Simulation summary

| formula | symmetry | method | remark | transverse elastic wave velocity in the polycrystal [km s⁻¹] | elastic Debye temperature θ_D [K] |
|---|---|---|---|---|---|
| Ag₂CuPS₄ | I4̄ | DFT-PBEsol | doubtful: two programs disagree under PBEsol | 1.840 | 231.4 |
| Cr3Co4Zn | R-3m | DFT-PBEsol | - | 3.276 | 490.7 |
| Li₂ScYSe₄ | P2/m | DFT-PBEsol | - | 2.582 | 308.6 |
| Fe₆AlGaSi₄ | I4/mmm | DFT-HSE06 | - | 4.658 | 705.1 |
| Cs₂Li₄BiSb | Pmm2 | DFT-PBEsol | - | 1.550 | 162.0 |
| Cd₂MgHg₂ZnS₆ | Cm | SevenNet-0 (machine-learned potential) | - | 1.806 | 207.2 |
| Al₆AsSb₅ | P3m1 | DFT-PBEsol | - | 2.688 | 293.0 |
| Na₃Bi₂SbTe₆ | C2/m | PET-MAD-S 1.6 (machine-learned potential) | - | 1.726 | 178.5 |
| CaLaIrGa | Amm2 | DFT-HSE06 | - | 1.895 | 215.6 |
| InGaSSe2 | Cc | HSE12s | - | 1.894 | 208.9 |
| Al₂B₃N₄P | Imm2 | DFT-PBEsol | - | 7.263 | 1159 |
| SrMgAg₂AlIn | C2/m | PET-MAD-S 1.6 (machine-learned potential) | - | 2.068 | 240.0 |
| Cs₃KRb₂Au₃Cl₃ | Cm | DFT-PBEsol | - | 1.140 | 111.4 |
| ZnThN2 | Pmmn | rVV10+SOC | - | 2.255 | 298.5 |
| In₃Ga₂AlP₆ | P3m1 | DFT-PBEsol | - | 3.000 | 351.2 |
| ZnNi5V4O16 | C2/m | MACE-MPA-0 (machine-learned potential) | - | 3.605 | 533.0 |
| SrCaI2Br2 | P-1 | DFT-PBEsol | - | 1.486 | 152.1 |
| Fe3CoPt2 | P4/mmm | DFT-PBEsol | - | 2.655 | 379.8 |
| BeZnCd4Te6 | Cm | DFT-PBEsol | - | 1.753 | 186.8 |
| AuSbO₂ | P2₁/m | DFT-HSE06 | doubtful: it relaxed to a cell whose proportions differ from the given one's by over 8% | 1.210 | 155.5 |
| Ba₂Au₂Ag₂SnGe₃ | C2 | DFT-PBEsol | - | 1.952 | 227.9 |
| FrRuCl4F2 | P-1 | DFT-PBEsol | not the ground state | 0.890 | 100.3 |
| MgHg₂ZnTe₄ | Pmm2 | DFT-PBEsol | - | 1.529 | 160.3 |
| AgAuICl | Cm | DFT-PBEsol | - | 0.767 | 80.31 |
| BaSr5S2Se4 | Cm | MACE-MPA-0+D3(BJ) (machine-learned potential) | - | 2.613 | 277.4 |
| In₃Al₂P₄Sb | R3m | DFT-PBEsol | - | 2.801 | 317.6 |
| MnAlH6 | R-3 | DFT-PBEsol | - | 2.663 | 462.4 |
| Ag₄Sn₂S₂Te₃Se | P1 | PET-OMat-S (machine-learned potential) | - | 1.456 | 157.1 |
| Cd3HgF8 | Pm | DFT-PBEsol | - | 1.693 | 246.0 |
| InAsO₄ | Cmcm | DFT (LDA) | - | 2.729 | 388.6 |
| Sc4Se5S | Fdd2 | PET-MAD-S 1.6 (machine-learned potential) | - | 2.947 | 337.5 |
| W₂Co₆AlCu₃ | I4mm | PET-OMat-S (machine-learned potential) | - | 2.745 | 398.7 |